DFT results

NaMgBiI6 [P312, No. 149]; HSE06 hybrid DFT; formation energy: -1.00 eV/atom